First-principles data

compound; system; theory; remark; result
a-SiO₂ with a surface OH coverage of 4.1 per nm²; "(2,4-dimethylpentadienyl)(ethylcyclopentadienyl)ruthenium adsorbed on a full inhibitor layer of (dimethylamino)trimethylsilane (bound by SiMe3(NMe2) + H* → SiC3H9* + C2H7N; 2.8 per nm²), less one molecule per cell,, in-plane cell area 1.45 nm²"; transition-state theory on optB88-vdW//r2SCAN+rVV10; "not checked against measurements; one patch of a glass that a learned potential made; the slab has a lower form; with estimated vibrations"; "Arrhenius parameter Ea of molecular desorption at 250 °C 0.93 eV; log10 k_des (k_des in s⁻¹) for desorption of the intact molecule at 150 °C 7.8; log10 k_des (k_des in s⁻¹) for desorption of the intact molecule at 250 °C 9.9; log10 k_des (k_des in s⁻¹) for desorption of the intact molecule at 350 °C 11.3"
bare W(110); "HfCl4 adsorbed on a full inhibitor layer of 3-hexyne (bound by hexyne → C6H9* + ½ H2; 3.4 per nm²), less one molecule per cell,, 1.48 nm² cell"; transition-state theory on r2SCAN+rVV10; "not checked against measurements; with estimated vibrations"; "Arrhenius parameter Ea of molecular desorption at 250 °C 0.51 eV; log10(A_des / s⁻¹) for molecular desorption at 250 °C 16.5; log10 k_des (k_des in s⁻¹) for desorption of the intact molecule at 150 °C 10.4; log10 k_des (k_des in s⁻¹) for desorption of the intact molecule at 250 °C 11.6; log10 k_des (k_des in s⁻¹) for desorption of the intact molecule at 350 °C 12.4"
amorphous Si₃N₄ surface with 4.3 NH₂ nm⁻² and 4.3 NH nm⁻²; "tris(acetylacetonato)ruthenium adsorbed on a full inhibitor layer of acetic acid (bound by AcOH + NH2* → C2H3O2* + NH3; 4.3 per nm²), less one molecule per cell,, in-plane cell area 1.16 nm²"; transition-state theory on r2SCAN+rVV10; "not checked against measurements; one patch of a glass that a learned potential made; the slab has a lower form; with estimated vibrations"; "Arrhenius parameter Ea of molecular desorption at 250 °C 1.06 eV; log10(A_des / s⁻¹) for molecular desorption at 250 °C 19.3; log10 k_des (k_des in s⁻¹) for desorption of the intact molecule at 150 °C 6.6; log10 k_des (k_des in s⁻¹) for desorption of the intact molecule at 250 °C 9.0; log10 k_des (k_des in s⁻¹) for desorption of the intact molecule at 350 °C 10.6"
bare Ru(0001) surface; butylamine adsorbed, in-plane cell area 1.01 nm²; transition-state theory on r2SCAN+rVV10; -; "Arrhenius parameter Ea of molecular desorption at 250 °C 1.78 eV; log10(A_des / s⁻¹) for molecular desorption at 250 °C 18.1; log10 k_des (k_des in s⁻¹) for desorption of the intact molecule at 150 °C -3.1; log10 k_des (k_des in s⁻¹) for desorption of the intact molecule at 250 °C 1.0; log10 k_des (k_des in s⁻¹) for desorption of the intact molecule at 350 °C 3.7; log10 k_des (k_des in s⁻¹) for desorption of the intact molecule at 450 °C 5.7"
a-Al₂O₃ with a surface OH coverage of 7.2 per nm²; "Mo(CO)6 adsorbed on a full inhibitor layer of butylphosphonic acid (bound by BuPO3H2 + OH* → PC4H10O3* + H2O; 5.4 per nm²), in-plane cell area 1.11 nm²"; transition-state theory on ωB97M-V//r2SCAN+rVV10; "not checked against measurements; one patch of a glass that a learned potential made; the reference layer relaxed to a lower form; the slab has a lower form; with estimated vibrations"; "Arrhenius parameter Ea of molecular desorption at 250 °C 0.40 eV; log10 k_des (k_des in s⁻¹) for desorption of the intact molecule at 150 °C 11.6; log10 k_des (k_des in s⁻¹) for desorption of the intact molecule at 250 °C 12.5"